{"formula": "polar orthorhombic (Pca21) Hf0.5Zr0.5O2 with Ca on 3.12% of the cation sites and compensating vacancies on 1.56% of the O sites", "case": "clamped to the polar phase's (001) plane at +1% biaxial strain, in its own lowest orientation, one quasi-random Zr16Hf15CaO63 cell", "xc": "r2SCAN+rVV10", "volume per cation site [Å³]": 33.94, "mean in-plane stress (positive if tensile) [GPa]": 2.3}
{"formula": "polar orthorhombic (Pca21) ZrO2 with Gd on 12.5% of the cation sites, Ti on 6.25% of the cation sites and compensating vacancies on 3.12% of the O sites", "case": "stress-free, one quasi-random Zr26Gd4Ti2O62 cell", "xc": "r2SCAN+rVV10", "remark": "not checked against measurements; the polar phase is strongly distorted", "mean optical permittivity": 4.99}
{"formula": "an extra Mo atom in amorphous SiBCN with 8% H", "case": "charge +2, mean over cells' lowest sites", "xc": "r²SCAN", "remark": "this method missed its lab check; the glass is a bond-switching model; charge or spin leaves the guest in some cells; the guest binds to a flaw of the glass in some cells", "distance from Mo to its nearest atom [Å]": 2.03}
{"formula": "amorphous SiO2 after drying, with 1.4 free OH/nm² and exposed, strained Si centers", "case": "Si atom (in SiH3; bonded to 3 H, and to O of the surface) of reacted SiH4 (split into SiH3 (on O) and H (on Si)), coverage 0.69 per nm²", "xc": "HSE06 ΔSCF on r2SCAN+rVV10 geometries", "remark": "its lab check passed, but had no case like this; one small patch, and a learned potential made the glass; the surface is metastable, as it has a lower form; other products may be lower", "core-level Si 2p3/2 binding energy (from the vacuum level of the adsorbate-free surface, calibrated to one measured line) [eV]": 107.75, "core-level Si 2p3/2 binding-energy shift (relative to the substrate's own line) [eV]": -1.10}
{"formula": "the gas-phase reaction Si(CH3)3(OH) → Si(CH2)(CH3)2 + H2O", "xc": "ωB97M(2)//PBE0-D3(BJ)", "remark": "not checked against measurements", "reaction enthalpy at 298 K [kJ/mol]": 315.4}
{"formula": "splitting of a free H3PO3 molecule into neutral HOPHO2 and H fragments", "case": "parent molecule: phosphonic acid", "xc": "ωB97M-V//ωB97X-D3(BJ)", "remark": "not checked against measurements", "bond dissociation energy at 0 K [eV]": 4.90}
{"formula": "isolated neutral Se–Ru atom pair", "case": "lowest electronic state found, the interaction energy over the bare nuclei's repulsion", "xc": "scalar-relativistic r2SCAN", "remark": "not checked against measurements", "screening function (0.7 Å apart)": 0.0227, "screening function (0.8 Å apart)": 0.0160, "screening function (0.9 Å apart)": 0.0113, "screening function (1 Å apart)": 0.00792, "screening function (1.1 Å apart)": 0.00543, "screening function (1.2 Å apart)": 0.00365}
{"formula": "gas-phase reaction As(OiPr)3 → AsH(OiPr)2 + Me2CO", "xc": "PBE0-D3(BJ)", "remark": "not checked against measurements", "activation enthalpy at 298 K (one step) [kJ/mol]": 190.0, "activation entropy at 298 K and 1 bar (one step) [J/(mol K)]": -10}
{"formula": "polar orthorhombic (Pca21) HfO2 with Se on 6.25% of the anion sites", "case": "stress-free, Hf32O60Se4 cell, uniform polarization reversal through the tetragonal structure", "xc": "HSE06 on r2SCAN+rVV10 geometries", "remark": "not checked against measurements; the tetragonal structure is no minimum here, so the path may pass by others", "switching barrier [meV per formula unit]": 99.5}
{"formula": "isolated neutral S–Ge atom pair", "case": "lowest electronic state found, head-on collision, by centre-of-mass energy", "xc": "scalar-relativistic ωB97M-V", "remark": "not checked against measurements", "distance of closest approach (at 1000 eV) [Å]": 0.502, "distance of closest approach (at 3000 eV) [Å]": 0.3318}
{"formula": "the reactant complex of the gas-phase ligand exchange RuCl2(CO)3 + AlH3 → RuHCl(CO)3 + AlH2Cl", "case": "singlet", "xc": "PBE0-D3(BJ)//ωB97X-D3(BJ)", "remark": "not checked against measurements", "enthalpy at 298 K relative to the separated reactants [kJ/mol]": -67.6}
{"formula": "Cp adsorbed on Sc/Si-terminated ScSi(010) (axes c < a < b)", "xc": "rev-vdW-DF2", "remark": "this method missed its lab check", "formation energy (against CH4(g) and H2(g)) [eV]": 3.97}
{"formula": "the reaction 2 Ni(CH2CHCH2)Cp(g) + 1/2 Si2Cl6(g) + 7/2 H2(g) → Ni2Si(s) + 2 CpH(g) + 2 CH3CHCH2(g) + 3 HCl(g)", "xc": "CCSD(T) with measured sublimation enthalpies and rev-vdW-DF2's formation energy of the solid", "reaction enthalpy at 298 K [eV]": -0.58}
{"formula": "hexagonal BN", "case": "Pd_{B}", "xc": "r2SCAN+rVV10", "distance from the Pd atom to its nearest neighbour, N (charge -2) [Å]": 2.09, "displacement of the Pd atom from the lattice site (charge -2) [Å]": 1.09, "distance from the Pd atom to its nearest neighbour, N (charge -3) [Å]": 2.12, "displacement of the Pd atom from the lattice site (charge -3) [Å]": 1.42}
{"formula": "clean Cu(111) surface", "case": "reaction Hf(NEtMe)4 → Hf(NEtMe)3* + NEtMe* (Hf(NEtMe)4 = tetrakis(ethylmethylamido)hafnium) at a full inhibitor layer of acetic acid (bound by AcOH → C2H3O2* + ½ H2; 6.7 per nm²), less one molecule per cell,, 1.48 nm² cell", "xc": "rev-vdW-DF2//r2SCAN+rVV10", "remark": "not checked against measurements; the inhibitors move aside, over an unknown barrier", "transition-state energy (relative to the separated reactants) [eV]": 0.90, "activation barrier (from the adsorbed state) [eV]": 1.52, "shift of the transition-state energy by the inhibitor (inhibited less uninhibited surface, each at its best site) [eV]": 1.77, "reaction energy (from the separated reactants to the adsorbed products) [eV]": -0.83}
{"formula": "F out-diffusion at the stepped Mo(321) surface", "case": "1.8 F atoms/nm², from its most stable site 2.15 to 4.3 Å deep to that up to 2.15 Å deep", "xc": "r2SCAN+rVV10 + harmonic transition-state theory on rescaled rev-vdW-DF2 geometries and vibrations", "remark": "not checked against measurements", "log10 of the rate constant in s⁻¹ (200 °C)": 10.9, "log10 of the rate constant in s⁻¹ (300 °C)": 11.2, "log10 of the rate constant in s⁻¹ (400 °C)": 11.5}